Simulation summary

r²SCAN predicts that Ge on Si's site next to N on O's site in alpha-quartz SiO2 in P3221 (charge -1) has an O Bader charge (one atom, 3.3 Å from the defect center) of -1.64 e, an O Bader charge (one atom, 3.4 Å from the defect center) of -1.64 e, a Si Bader charge (one atom, 3.5 Å from the defect center) of 3.25 e, a Si Bader charge (one atom, 3.6 Å from the defect center) of 3.25 e, an O Bader charge (one atom, 3.7 Å from the defect center) of -1.63 e and a Si Bader charge (one atom, 3.7 Å from the defect center) of 3.26 e.